Simulation summary

Co3Al2B2 (space group Cmmm), (110) surface, ending in Al over B by r2SCAN meta-GGA -> outward displacement of the outermost Al atoms relative to the slab centre -0.08 Å
Sn$_2$TeBr$_2$ (space group R$\bar{3}$m, No. 166) by r²SCAN+rVV10 -> d$_{NN}$(Sn–Br) 3.00 Å, d$_{NN}$(Sn–Te) 3.17 Å
Nb$_2$PS$_{10}$ (space group P2$_1$2$_1$2, No. 18), substitutional As impurity at the S site, site 4c at 0.17 0.11 0.6 by r²SCAN+rVV10 with HSE06 band edges -> ZPL position for hole capture by a center of charge -1 1.23 eV, Franck–Condon shift for hole capture at charge -1 0.24 eV, average phonon energy for hole capture in charge state -1 34 meV, Huang–Rhys factor S (lower bound, hole capture, q = -1) 7.3, classical hole capture barrier (q = -1) 0.99 eV, luminescence band maximum for radiative capture of a hole by the defect with charge -1 0.98 eV
In8As7P (space group F-43m) by r²SCAN+rVV10 -> E$_{form}$ -0.4 eV/atom
alpha-copper(II) arsenate(100) surface (space group P2$_1$/c, No. 14), terminated by Cu over a half layer of O and O by r2SCAN meta-GGA -> surface energy per unit area 0.8 J/m²
3R-MoTe2 (space group R3m), N on Te's site, site 3a at 0 0 0.25, in the growth that favours it most by r²SCAN+rVV10 with HSE06 band edges -> formation energy at the VBM for charge state 0 1.70 eV, formation energy at the VBM for charge state -1 1.98 eV
PrPdZn(11$\bar{2}$1) surface (space group P$\bar{6}$2m, No. 189), terminated by 2 Pd over 2 Pr by r2SCAN meta-GGA -> WF 3.1 eV
MgBeSi$_2$P$_4$ (space group I$\bar{4}$, No. 82), interstitial H atom by r²SCAN with HSE06 band edges -> transition level ε(+/−) measured from the VBM 1.51 eV, transition level ε(+/−) measured down from the CBM 0.46 eV
tribarium silicate (space group I4/mcm, No. 140), O interstitial by HSE06 hybrid DFT (remark: further charges may be stable) -> transition level ε(0/2−) measured from the VBM 2.73 eV, transition level ε(0/2−) measured down from the CBM 2.29 eV
ErZnAsO(101) surface (space group P4/nmm, No. 129), terminated by Er over ZnO, from the bulk band edges by HSE06 hybrid DFT (remark: 4f levels left out) -> VBM depth below vacuum 3.3 eV
palladium sulfate (space group C2/c, No. 15), substitutional N impurity at the O site, site 8f at 0.17 0.06 0.79 by r²SCAN with HSE06 band edges -> ZPL position for hole capture by a center of charge -1 2.15 eV, Franck–Condon shift for hole capture at charge -1 0.46 eV, average phonon energy for hole capture in charge state -1 88 meV, Huang–Rhys factor S (lower bound, hole capture, q = -1) 5.2, classical hole capture barrier (q = -1) 1.55 eV, luminescence band maximum for radiative capture of a hole by the defect with charge -1 1.69 eV
Co$_3$Ga$_2$Ge (space group Cmmm, No. 65), phosphorus dissolved at low concentration by r2SCAN meta-GGA (remark: it replaces Ge) -> solution energy E$_{sol}$ at solute saturation 0.69 eV, relaxation volume ΔV$_{rel}$ -2.0 Å³ per solute atom
orthorhombic perovskite lanthanum gallate, substitutional Si impurity at the Ga site by DD-RSH-CAM (remark: further charges may be stable) -> transition level ε(+/0) measured from the VBM 6.47 eV, transition level ε(+/0) measured down from the CBM 0.00 eV
beta-tin selenide(010) surface (space group Cmcm, No. 63), terminated by Sn over Se by r²SCAN+rVV10 -> outward displacement of the outermost Sn atoms relative to the slab centre -0.01 Å
Mg$_x$Zn$_{1-x}$Se (x = 0.896) (space group P6$_3$mc, No. 186), statistically disordered mixed crystal by HSE06 hybrid DFT -> calculated band gap 3.5 eV
HfTiS4 (space group C2/m), (100) surface, ending in 2 S over HfTi, from the bulk band edges by r²SCAN+rVV10 -> E$_{vac}$ − E$_{CBM}$ 5.8 eV
CrNiAs$_2$(010) surface (space group Pnnm, No. 58), terminated by 2 As over Cr$_2$Ni$_2$, 2 As, 2 As and Ni by r2SCAN meta-GGA -> WF 4.9 eV
Cu2Cr3HfS8 (space group Pmna), neutral S vacancy, site 4h at 0 0.49 0.75, S-rich by r2SCAN meta-GGA -> defect formation energy without geometry optimisation 3.16 eV, ΔM$_{tot}$ 1.5 μ_B
Cd0.636Pb0.364Te (space group F-43m), random alloy by r²SCAN+rVV10 (remark: The cell didn't keep the structure that is given, since the atoms of one kind of site moved 0.83 Å together, its atoms lie 0.57 Å (rms) from their sites and it was strained by 42%, so its values are those of a distorted form; The semilocal gap was 0.15 eV narrower at other k-points than at the end members' valleys, so the gap is too wide by about that) -> heat of mixing -39.3 meV per atom, interaction parameter of mixing Ω$_{mix}$ -0.340 eV per shared site, mass per unit volume 7.64 g/cm³, volume in excess of the Vegard's law prediction -3.7 %
Pr$_2$Be$_2$GeO$_7$(100) surface (space group P$\bar{4}$2$_1$m, No. 113), terminated by O over Pr, from the bulk band edges by r2SCAN meta-GGA (remark: 4f levels left out) -> E$_{vac}$ − E$_{CBM}$ 0.8 eV
Ti$_4$CN$_3$ (space group Pm$\bar{3}$m, No. 221), neutral vacancy on the C sublattice, C-rich by r2SCAN meta-GGA -> defect formation enthalpy ΔH$_f$ 0.7 eV
terbium phosphate (space group I4$_1$/amd, No. 141), substitutional Er impurity at the Tb site, in the growth that favours it most by r²SCAN with HSE06 band edges (remark: further charges may be stable) -> formation energy at the VBM for charge state 0 0.08 eV
Sr$_8$Bi$_4$OF$_2$(101) surface (space group I4/mmm, No. 139), terminated by a half layer of SrO over Sr by r²SCAN+rVV10 -> calculated surface band gap 0.79 eV
CaMo$_2$O$_4$(311) surface (space group Fd$\bar{3}$m, No. 227), terminated by 2 O (out of 3 O) over O, from the bulk band edges by r²SCAN+U -> VBM depth below vacuum 4.2 eV